Calculated properties

Crystal, Method, Remark, Thermodynamic threshold energy at 0 K [eV]
electron-impact ion-pair formation from gas-phase SiH₃SiH giving Si(SiH₃)⁺ and H⁻, B2GP-PLYP-D3(BJ)//ωB97X-D3(BJ), not checked against measurements, 10.19